tetragonal YC2 (space group I4/mmm), (100) surface, 9.1 Å film by LDA (remark: doubtful: it includes the strain energy of another functional's geometry) -> surface energy 1.54 J/m2
In2GaP3 (space group P3m1), (11-20) surface, 4.1 Å film by PET-OMAD-S (machine-learned potential) -> surface energy 0.59 J/m2
stishovite (silicon dioxide) (space group P4_2/mnm, tetragonal), (100) face, 6.3 Å slab by vdW-DF-cx (remark: doubtful: it includes the strain energy of another functional's geometry) -> surface energy 1.56 J/m2; vs lab value: SiO2 (amorphous): mean surface energy = 0.259 J/m² (296 K, heat of solution)
(0001)-oriented hcp nickel surface (space group P6_3/mmc, hexagonal), 6.1 Å slab by GGA-PBEsol (remark: doubtful: it includes the strain energy of another functional's geometry) -> surface energy 2.24 J/m2; vs lab value: Ni (Fm-3m): mean surface energy = 1.94 J/m² (at melting point, in vacuum, zero creep)
TlBiSeTe (space group R3m), (11-20) surface, 8.7 Å film by PET-OMat-S (machine-learned potential) -> surface energy 0.22 J/m2
(11-20)-oriented NaSn2As2 surface (space group R-3m, rhombohedral), 4.1 Å slab by MACE-MPA-0 (machine-learned potential) -> surface energy 0.39 J/m2
(11-20)-oriented CdSnMoO6 surface (space group P312, trigonal), 10.7 Å slab by GGA-PBE -> surface energy 0.73 J/m2
β-MoB (space group Cmcm), (001) surface, 9.2 Å film by LDA -> surface energy 4.11 J/m2
TiO2 (space group Pnma), (010) surface, 5.7 Å film by PBE+U -> surface energy 0.32 J/m2; vs lab value: TiO2 (rutile, P42/mnm): mean surface energy = 2.2 J/m² (calorimetry)
IrCoSi2 (space group P21), (001) surface, 4.6 Å film by SevenNet-0 (machine-learned potential) -> surface energy 0.81 J/m2
(100)-oriented WIrO4 surface (space group Cmmm, orthorhombic), 13.2 Å slab by r²SCAN (remark: doubtful: it includes the strain energy of another functional's geometry) -> surface energy 1.92 J/m2
(11-20)-oriented BeZn2S3 surface (space group P3m1, trigonal), 7.3 Å slab by LDA (remark: doubtful: it includes the strain energy of another functional's geometry) -> surface energy 0.62 J/m2
RuIn3 (space group P42/mnm), (001) surface, 3.6 Å film by GGA-PBE (remark: doubtful: it includes the strain energy of another functional's geometry) -> surface energy 1.14 J/m2
(110)-oriented TiNiSi surface (space group F-43m, cubic), 7.8 Å slab by GGA-PBEsol -> surface energy 2.61 J/m2
YNbO4 (space group Imm2), (010) surface, 6.6 Å film by PET-OMat-S (machine-learned potential) -> surface energy 0.71 J/m2
(100)-oriented ordered Si1.5Ge0.5C surface (space group C2, monoclinic), 15.2 Å slab by SevenNet-0 (machine-learned potential) -> surface energy 0.90 J/m2
(100)-oriented Hf2TiN3 surface (space group C2/m, monoclinic), 19.9 Å slab by GGA-PBEsol -> surface energy 1.82 J/m2
MnHgSeTe (space group P3m1), (11-20) surface, 8.8 Å film by SevenNet-0 (machine-learned potential) (remark: not the ground state) -> surface energy 0.20 J/m2
(11-20)-oriented TiTaSi2 surface (space group P-6m2, hexagonal), 7.3 Å slab by MS2 (remark: doubtful: it includes the strain energy of another functional's geometry) -> surface energy 2.16 J/m2
NiPdGe2 (space group Pmn21), (100) surface, 7.0 Å film by r²SCAN -> surface energy 1.35 J/m2
(100)-oriented BaCuSbF surface (space group P4/nmm, tetragonal), 9.0 Å slab by PBEsol+D3(BJ) (remark: doubtful: it includes the strain energy of another functional's geometry) -> surface energy 1.02 J/m2
C49 TiSi2 (space group Cmcm), (001) surface, 3.6 Å film by MACE-MPA-0 (machine-learned potential) -> surface energy 1.68 J/m2
(001)-oriented ordered Mg0.6Zn0.4O surface (space group Immm, orthorhombic), 15.1 Å slab by rigid-ion Morse (force field) -> surface energy 1.96 J/m2
WRuO4 (space group Cmmm), (010) surface, 10.2 Å film by GGA-PBEsol -> surface energy 1.21 J/m2
Pt2GeSi (space group Pmma), (100) surface, 5.0 Å film by revPBE (remark: doubtful: it includes the strain energy of another functional's geometry) -> surface energy 0.42 J/m2
(110)-oriented MnRhP4 surface (space group P2/m, monoclinic), 4.8 Å slab by MACE-MPA-0 (machine-learned potential) -> surface energy 0.90 J/m2
Mg3NiC4 (space group Immm), (010) surface, 4.3 Å film by SevenNet-0 (machine-learned potential) -> surface energy 0.91 J/m2
(100)-oriented orthorhombic nickel germanide surface, 8.1 Å slab by SevenNet-0 (machine-learned potential) -> surface energy 1.37 J/m2
(010)-oriented MnFe3 surface (space group Cmmm, orthorhombic), 3.9 Å slab by SevenNet-l3i5 (machine-learned potential) -> surface energy 1.71 J/m2
(010)-oriented ferroelectric sodium nitrite surface, 13.6 Å slab by GGA-PBEsol -> surface energy 0.34 J/m2
(100)-oriented Ru2CuAl6 surface (space group C2/m, monoclinic), 8.4 Å slab by GGA-PBEsol -> surface energy 1.72 J/m2
(110)-oriented RhCuAl2 surface (space group P4/mmm, tetragonal), 8.4 Å slab by GGA-PBE (remark: doubtful: it includes the strain energy of another functional's geometry) -> surface energy 1.31 J/m2